Computed values

compound & symmetry & theory & optical birefringence & refractive index \\
\hline
monoclinic Cd$_2$CsI$_5$ & P2$_1$/m & r²SCAN, of the electrons alone, at long wavelengths & 0.064 & 1.992 \\
trigonal K$_2$TeO$_3$ (potassium tellurite) & P$\bar{3}$ & HSE06, of the electrons alone, at long wavelengths & 0.052 & 1.602 \\